crystal, symmetry, theory, remark, result
monoclinic SmMo2SbO9, C2/c, DFT (r2SCAN), -, C44 33.2 GPa; C55 25.8 GPa; C66 27.8 GPa; C15 -4.8 GPa; C25 -0.6 GPa; C35 -3.4 GPa
monoclinic Sr6CaMg2, C2/m, DFT (r2SCAN), -, C44 7.8 GPa; C55 8.2 GPa; C66 12.1 GPa; C15 -5.6 GPa; C25 1.9 GPa; C35 3.8 GPa
NaLaOsH6, F-43m, DFT (r2SCAN), -, m*_DOS (electrons) 1.8 m₀; Nc at room temperature 5.9e+19 per cm³; energy separation to the next conduction band 1.03 eV; hole mass 5.6 m₀; density of states effective mass of holes 10 m₀; NV (300 K) 7.9e+20 per cm³
Cs2TiBr2F4, I4/mmm, r2SCAN+rVV10, -, mean Bader charge on cesium atoms 0.90 e; mean Bader charge on titanium atoms 2.36 e; mean Bader charge on bromine atoms -0.63 e; mean Bader charge on fluorine atoms -0.73 e
AgHgBr3, Cmc21, r2SCAN+rVV10, -, slope of Eg versus pressure -126 meV/GPa; calculated ∂Eg/∂(ln V) 2.34 eV; calculated dE_g^dir/d ln V 2.34 eV; bulk modulus under hydrostatic loading 18.6 GPa
tetragonal K2HfBr5Cl, I4mm, r2SCAN+rVV10, -, average Bader volume of K 23.6 Å^3; average Bader volume of Hf 12.1 Å^3; average Bader volume of Br 37.6 Å^3; average Bader volume of Cl 33.1 Å^3
triclinic C14H9ClN2O2S, P-1, r2SCAN+rVV10, -, C11 22.1 GPa; C12 7.1 GPa; C13 14.6 GPa; C22 18.8 GPa; C23 6.1 GPa; C33 30.1 GPa
monoclinic InSn2, C2/m, DFT (r2SCAN), -, partial DOS of In 5s states at EF per eV and In atom 0.13; partial DOS of In 5p states at EF per eV and In atom 0.29; partial DOS of Sn 5s states at EF per eV and Sn atom 0.082; partial DOS of Sn 5p states at EF per eV and Sn atom 0.43
rhombohedral Ca6N2Te3, R-3c, r2SCAN+rVV10 shifted to the HSE06 gap, -, refractive index at 589 nm (E ⊥ c) 2.65; index of refraction along c at a wavelength of 589 nm 2.56
tetragonal AuSc5Se4, I4/m, DFT (r2SCAN), "metallic, and in good metals electrons carry most of the heat", bulk modulus divided by modulus of rigidity 1.74; longitudinal acoustic velocity 4.97 km s⁻¹; speed of sound (transverse waves) 2.84 km s⁻¹; average sound speed v_avg 3.15 km s⁻¹; Debye temperature θD 341 K; minimum phonon thermal conductivity 0.78 W m⁻¹ K⁻¹
tetragonal CaCu2Si2, P4/nmm, DFT (r2SCAN), -, bulk resistivity times mean free path along the axis where the product is largest 14.8 ×10⁻¹⁶ Ω m²
rhombohedral ZnNiO2, R-3m, r2SCAN+U, -, slope of Eg versus pressure 25.4 meV/GPa; calculated ∂Eg/∂(ln V) -5.13 eV; calculated dE_g^dir/d ln V -5.25 eV; slope of ln(magnetic moment) vs. ln(volume) 0.02; bulk modulus under hydrostatic loading 202 GPa
Pt2InAl, Pmmm, DFT (r2SCAN), -, calculated energy gap including spin-orbit interaction 0.00 eV
orthorhombic Sr2Ni2GeN, Immm, DFT (r2SCAN), -, interband contribution to ε2 at 0.5 eV 16; interband contribution to ε2 at 0.75 eV 14; interband contribution to ε2 at 1 eV 14; interband contribution to ε2 at 1.25 eV 12; interband contribution to ε2 at 1.5 eV 12; interband contribution to ε2 at 2 eV 14
CsKSeO3, P-3m1, DFT (r2SCAN), -, oxygen 2p occupation number per atom 5.0; centroid of the occupied O 2p PDOS (E_VBM = 0) -1.98 eV
orthorhombic BSe, Fmm2, DFT (r2SCAN), -, "Eg (r2SCAN, no SOC) 2.13 eV"